Computed values

With r2SCAN+rVV10, we obtain for EtSH adsorbed on Ge(100)-(2×1), with one OH and one H on each dimer, and every OH on the same side of the row (coverage 0.78 per nm², intact) (remark: not checked against measurements) an adsorption energy (negative if bound) of -0.61 eV.